Computed values

According to DFT-PBE, orthorhombic Sn<sub>2</sub>SiGeO<sub>8</sub> (space group Immm) (biaxial ε<sub>∥</sub> = -1.5%, (001) plane) has a hole conductivity effective mass (directional harmonic mean) of 1.388 m₀.
According to DFT-PBEsol, rhombohedral Ge<sub>3</sub>Sn<sub>3</sub>N<sub>8</sub> (space group R-3m) has a hole conductivity effective mass (directional harmonic mean) of 0.685 m₀, a VRH shear modulus G of 129.9 GPa, a VRH-averaged elastic modulus E of 319.8 GPa, a c<sub>11</sub> of 385.3 GPa and a c<sub>12</sub> of 108.1 GPa.
According to DFT-PBEsol, monoclinic Bi<sub>4</sub>PO<sub>4</sub>I (space group C2/m) (biaxial ε<sub>∥</sub> = +1.5%, (001) plane) (remark: doubtful: the gap is so narrow that the bands may be inverted) has a hole conductivity effective mass (directional harmonic mean) of 0.656 m₀.
According to DFT-PBE, monoclinic Li<sub>2</sub>H<sub>2</sub>NCl (space group Pm) (remark: doubtful) has a hole conductivity effective mass (directional harmonic mean) of 0.404 m₀.
According to DFT-PBE, orthorhombic HfZrSi<sub>2</sub>Se<sub>8</sub> (space group C222) (remark: doubtful) has a hole conductivity effective mass (directional harmonic mean) of 0.726 m₀.
At the PBE+D3(BJ) level, trigonal CuP<sub>2</sub>SbSe<sub>6</sub> (space group P-31c) (biaxial ε<sub>∥</sub> = -0.8%, (11-20) plane) (remark: doubtful) shows a hole conductivity effective mass (directional harmonic mean) of 0.390 m₀.
According to DFT-PBE, monoclinic In<sub>6</sub>P<sub>4</sub>SbAs (space group Cm) (remark: doubtful: the gap is so narrow that the bands may be inverted) has a hole conductivity effective mass (directional harmonic mean) of 0.060 m₀.
According to DFT-PBEsol, rhombohedral LaBiAl<sub>2</sub>O<sub>6</sub> (space group R32) has a hole conductivity effective mass (directional harmonic mean) of 1.680 m₀.